Task: estimate the r2SCAN ΔSCF on r2SCAN+rVV10 geometries result for a surface Pt atom (bonded to 9 Pt, and to O of the adsorbate; 0.1 Å above the adsorbate-free surface's top heavy atom; one of 5 alike) beside the adsorbed product of the step RuO4 → RuO3* + O* on bare Pt(111) (coverage 0.94 per nm²) (remark: its lab check passed, but had no case like this; the program warned about the relaxation's electronic state; the product may have lower forms).
Answer: EB(Pt 4f7/2) (EF = 0, calibrated to one experimental line) 71.29 eV, Pt 4f7/2 relative binding energy (substrate line set to zero) 0.23 eV, ΔBE_initial(Pt 4f7/2) vs. substrate peak 0.10 eV and Pt 4f7/2 XPS shift due to final-state effects, measured from the substrate's own peak 0.13 eV